First-principles data

compound & symmetry & case & functional & remark & result \\
\hline
Au2Pd3Sn2 & C2/m & Ga substituting for Au, 1 in 8 & HSE & - & energy of substitution -0.36 eV \\
Cu$_7$Pd$_3$ & C2/m & - & r²SCAN & - & atomic volume 12.6 Å³/atom \\
Bi$_3$SbTe$_2$ & C2/c & - & vdW-DF-cx & - & average DOS within approximately ±0.4 eV of the Fermi level 0.581 states/eV per atom \\
CNbTi & R3m & (11$\bar{2}$0) surface, film thickness 4.6 Å & GGA-PBEsol & - & E$_{vac}$ − E$_F$ 3.36 eV \\
PtRu & P4/nmm & - & GGA-PBEsol & - & average DOS within approximately ±0.4 eV of the Fermi level 0.902 states/eV per atom \\
β-tungsten disilicide & - & substitutional titanium on the silicon site, 1 in every 18 substituted & optB86b-vdW & doubtful: it includes the strain energy of another functional's geometry & energy of substitution 0.09 eV \\
Ba$_3$Pb$_5$ & Cmcm & substitutional silver on the lead site (11-fold site), 1 in every 20 substituted & r²SCAN & - & a-axis lattice constant 11.24 angstrom; b-axis length 9.220 angstrom; c-axis lattice parameter 11.48 angstrom; average bond length at the dopant site (11 nearest neighbors) 3.579 angstrom; atomic volume change ΔΩ/Ω$_0$ -0.565 % \\
FO$_2$STl & P2$_1$/m & - & SevenNet-0 (machine-learned potential) & - & Debye temperature from elastic constants 140.0 K \\
MoIr7 & Fm-3m & Ag substituting for Ir (next to 12 Ir), 1 in 28 & GGA-PBEsol & - & average DOS within approximately ±0.4 eV of the Fermi level 0.808 states/eV per atom \\
BaSiZn & P6$_3$/mmc & (11$\bar{2}$0) surface, film thickness 4.3 Å & PET-OMat-S (machine-learned potential) & - & specific surface energy 0.61 J/m² \\
ordered In$_{0.5}$Ga$_{0.5}$P & P1 & substitutional silicon on the gallium site (site 2 of 2), 1 in every 8 substituted & r2SCAN+D3(BJ)-ATM & - & energy of substitution 1.65 eV \\
P$_2$Pt$_2$SrY & P$\bar{3}$m1 & neutral platinum on the yttrium site, 24-site supercell, all Δμ = 0 relative to the elemental phases & r²SCAN & - & formation enthalpy 4.96 eV \\
Pd7Au2 & P-31m & neutral Pd-on-Au antisite, 27-atom cell & DFT-LDA & - & average DOS within approximately ±0.4 eV of the Fermi level 1.554 states/eV per atom \\
BaWO$_4$ (barium tungstate) & C2/c & substitutional tin on the tungsten site, 1 in every 4 substituted & vdW-DF & doubtful: it includes the strain energy of another functional's geometry & energy of substitution 9.36 eV \\
Hf$_3$O$_8$W & P2 & neutral hafnium monovacancy (site 1 of 3), periodic cell with 24 atoms & r²SCAN & - & mean radial shift ⟨Δr⟩ of the defect's first neighbours (negative if inward) 0.154 angstrom; maximum host-atom displacement 0.240 angstrom \\
RuB$_2$ (ruthenium diboride) & Pmmn & (100) surface, film thickness 7.1 Å & GGA-PBEsol & - & specific surface energy 2.95 J/m² \\
Ca$_2$GaPt$_4$Sn$_3$ & P$\bar{4}$m2 & neutral calcium interstitial, 30-site supercell, all Δμ = 0 relative to the elemental phases & GGA-PBEsol & - & formation enthalpy 1.06 eV \\
CoCu$_2$ & P2/m & - & SevenNet-0 (machine-learned potential) & - & isotropic shear modulus μ (Hill approximation) 44.03 GPa; polycrystalline Young's modulus (Hill) 120.9 GPa; Poisson's ratio (Hill) 0.373; speed of sound (longitudinal, polycrystalline) 4.932 km/s; polycrystalline transverse sound velocity 2.222 km/s; Debye temperature from elastic constants 330.1 K \\
Nb6CoRh & Pm-3 & - & DFT-LDA & - & average DOS within approximately ±0.4 eV of the Fermi level 0.997 states/eV per atom \\
Hf3TiS8 & R-3m & sheet, 1 layer & rVV10 & - & EA 5.62 eV \\
Ga$_2$MgZn$_6$ & Immm & neutral magnesium interstitial, periodic cell with 27 atoms & r²SCAN & - & maximum host-atom displacement 2.515 angstrom \\
AlCoPtTi & R3m & substitutional niobium on the titanium site, 1 in every 8 substituted & r2SCAN+rVV10 & doubtful: the moment doesn't fit the electron count, so bands are partly filled on this k-mesh & net spin magnetic moment per cell 0.772 μB; largest on-site spin moment 1.681 μB \\
Cu2HgSnTe4 & I-42m & In substituting for Cu, 1 in 8 & HSE & doubtful: it includes the strain energy of another functional's geometry & energy of substitution 1.00 eV \\
ordered Mg$_{0.4}$Zn$_{0.6}$Se & I$\bar{4}$m2 & - & HISS & - & theoretical electronic band gap 3.18 eV \\